At the r2SCAN level, the YCu7O12 (1 1 0) surface (space group #204) (2 O termination above O, from the bulk band edges) shows an ionization potential of 6.8 eV. According to r2SCAN, a random solid solution of (In0.75Sc0.25)2O3 (space group #206) has a mean nearest neighbour distances (In–O) of 2.19 Å and a mean nearest neighbour distances (Sc–O) of 2.14 Å. According to HSE06, the TbBi2O4Br (1 0 2) surface (space group #123) (O termination above O and Bi, from the bulk band edges) (remark: 4f levels left out) has an electron affinity of 4.0 eV. According to r2SCAN, a random solid solution of ZrGeSi (space group #63) has a mixing energy of 10.5 meV/atom, an interaction parameter of 0.063 eV per shared site, a density of 6.07 g/cm³ and a volume above Vegard's law of 0.1 %.